Computed values

VASP (PBE, half hole) predicts that NC–Si–Si–F dimers at +1.5% strain has a N(1s) core-electron binding energy shift of -1.20 eV.

VASP (PBE, initial state) predicts that the −1% strained Cl-Si(NH)-O-Si-NH2 dimer has a N(1s) core-electron binding energy shift of -0.31 eV and a left-atom Si 2p core level shift of 1.10 eV.

VASP (PBE, half hole) predicts that H2N–Si–NH–Si–H dimers at +1.5% strain has a N(1s) core-electron binding energy shift of -0.11 eV and a right-atom Si 2p core level shift of 0.93 eV.

VASP (PBE, half hole) gives the H–Si–CH2–Si(NH)(O)–OCH3 surface dimer (ε = −1%) a N(1s) core-electron binding energy shift of -0.78 eV and a right-atom Si 2p core level shift of 2.74 eV.

Quantum ESPRESSO (PBE, equivalent core) predicts that the Si–Si(NH) dimer terminated by H2N– (left) and –H (right) at a strain of +1.5% has a N(1s) core-electron binding energy shift of -0.21 eV and a right-atom Si 2p core level shift of 0.39 eV.

VASP (PBE, initial state) predicts that the NC-Si(NH)-O-Si-NH2 dimer structure (ε = −1%) has a N(1s) core-electron binding energy shift of -0.01 eV and a left-atom Si 2p core level shift of 0.78 eV.

VASP (PBE, half hole) predicts that the Si–Si dimer with H2N– on the left atom and –F on the right under +1.5% applied strain has a N(1s) core-electron binding energy shift of -0.30 eV and a right-atom Si 2p core level shift of 1.05 eV.

r²SCAN ΔSCF with a full core hole predicts that the H2N-Si(O)-O-Si-OH dimer structure (ε = +1%) has a N(1s) core-electron binding energy shift of 0.41 eV and a left-atom Si 2p core level shift of 1.98 eV.

VASP (PBE, initial state) gives the +1.5%-strained H3C–Si(NH)–Si–H dimer configuration a N(1s) core-electron binding energy shift of -0.30 eV.

Quantum ESPRESSO (PBE, equivalent core) gives the +1.5%-strained H2N–Si(CH2)–Si–Cl dimer configuration a N(1s) core-electron binding energy shift of -0.18 eV.

VASP (PBE, half hole) gives a −1% strained surface of HO–Si–CH2–Si–CN dimers a N(1s) core-electron binding energy shift of -0.69 eV, a left-atom Si 2p core level shift of 0.80 eV and a right-atom Si 2p core level shift of 0.97 eV.

VASP (PBE, initial state) predicts that the NC–Si(NH)–NH–Si–Br dimer on a surface strained by +1% has a N(1s) core-electron binding energy shift of -0.42 eV, a left-atom Si 2p core level shift of 0.38 eV and a right-atom Si 2p core level shift of 0.78 eV.

r²SCAN ΔSCF with a full core hole gives the NH-bridged dimer F–Si(NH)–NH–Si–CN a N(1s) core-electron binding energy shift of -0.85 eV, a left-atom Si 2p core level shift of 1.66 eV and a right-atom Si 2p core level shift of 1.31 eV.

VASP (PBE, half hole) gives the O-bridged dimer NC–Si–O–Si(O)–CH3 (strain ε = +1.5%) a N(1s) core-electron binding energy shift of -0.90 eV and a right-atom Si 2p core level shift of 1.37 eV.